Calculated properties

1T-HfS₂ (biaxially strained by +0.5% in the (0001) plane) was studied in GW (G₀W₀@PBE), where its calculated direct band gap equals 2.843 eV.